When Mg14ZnMnO16 (P4/mmm) is calculated with PBEsol+DMFT at 600 K, paramagnetic, the largest instantaneous local moment along one axis by DMFT is 4.84 μB, the paramagnet's largest lasting local moment along one axis by DMFT is 4.82 μB and the gap of the paramagnet by DMFT is 3.81 eV.